Simulation summary

crystal & symmetry & method & V/N [Å3/atom] \\
\hline
MgMnTe$_{2}$ & P$\bar{3}$m1 & r2SCAN+rVV10 & 25.3 \\